Computed values

amorphous HfO2 film surface with an areal OH density of 6.7/nm², reaction O-H* + Hf(MeCp)2Me2 → O-Hf(MeCp)2Me* + CH4 (Hf(MeCp)2Me2 = dimethylbis(methylcyclopentadienyl)hafnium) at a full inhibitor layer of acetylacetone (enol) (bound by Hacac + OH* → C5H7O2* + H2O; 3.3 per nm²), less one molecule per cell,, 1.19 nm² surface unit cell by r2SCAN+rVV10 (remark: not checked against measurements; a surface atom is drawn up, over an unknown barrier; an unconfirmed saddle; one patch of a glass that a learned potential made) -> TS energy relative to separated reactants 1.16 eV, ΔE‡ (from the adsorbed state) 1.86 eV, ΔE‡ shift of the TS level by the inhibitor (inhibited − uninhibited, best site on each) 1.68 eV